Calculated properties

crystal  system  method  remark  energy of segregation from the same kind of site in bulk CuAl₂ to the most stable site (negative if bound) [eV]
(112)[1-10] symmetric tilt boundary of a θ-CuAl₂ bicrystal with fluorine in interstitial boundary sites  1.21 solute atoms/nm²  r2SCAN  not checked against measurements; may include another fault beside the boundary; a lower structure may exist  -0.37